Computed values

1. Li<sub>2</sub>Eu<sub>2</sub>BiSb in P2<sub>1</sub>/m: DFT (r2SCAN) shear elastic modulus 28.7 GPa, elastic modulus 68 GPa
2. Zr<sub>2</sub>Re<sub>3</sub>Os in P6<sub>3</sub>/mmc: DFT-PBE shear elastic modulus 72 GPa, elastic modulus 197 GPa
3. Zr<sub>2</sub>ZnGa<sub>7</sub> in Immm: DFT-PBE shear elastic modulus 44 GPa, elastic modulus 113 GPa
4. ScRu<sub>2</sub>Si<sub>2</sub> in Pbcm: DFT (r2SCAN) shear elastic modulus 103.4 GPa, elastic modulus 264 GPa
5. europous fluoride in Fm-3m: DFT-PBE shear elastic modulus 29 GPa, elastic modulus 76 GPa; vs experimental value: shear modulus 30.79 GPa (fluorite, single crystal, 300 K, Hill average of single-crystal constants, ultrasonic pulse)
6. CaAlSi in P6<sub>3</sub>/mmc: DFT (r2SCAN) shear elastic modulus 42 GPa, elastic modulus 102 GPa
7. Pd<sub>2</sub>Sb in Pnma: DFT (r2SCAN) shear elastic modulus 33 GPa, elastic modulus 90 GPa
8. elpasolite Cs2NaBiF6 in #225: DFT-PBE shear elastic modulus 15 GPa, elastic modulus 38 GPa
9. W4Re2BC4 in R-3m, no spin: DFT (r2SCAN) shear elastic modulus 253 GPa, elastic modulus 623 GPa
10. VReB<sub>3</sub> in Cmcm: DFT-PBE shear elastic modulus 182 GPa, elastic modulus 456 GPa
11. VIr<sub>5</sub>P in P4/mmm: DFT (r2SCAN) shear elastic modulus 175.4 GPa, elastic modulus 445 GPa
12. Tm<sub>2</sub>Ag<sub>5</sub>In in R-3m: DFT-PBE shear elastic modulus 13.3 GPa, elastic modulus 38 GPa